Computed values

missing O atom with 2 F atoms added, near the boundary of monoclinic HfO$_2$(001) on amorphous SiO$_2$ (z = 1.5 Å into m-HfO$_2$, with z = 0 at interface 1) was studied in HSE06 (remark: one site in one model; a lower state of another sort isn't counted; not checked against measurements), where its binding energy (positive if bound) relative to 2 separate atoms of interstitial F 3.4 Å into the monoclinic HfO2 (Fermi level at the VBM of monoclinic HfO2) equals 6.19 eV and its binding energy (positive if bound) relative to 2 separate atoms of interstitial F 3.4 Å into the monoclinic HfO2 (Fermi level at mid-gap of monoclinic HfO2) equals 6.19 eV.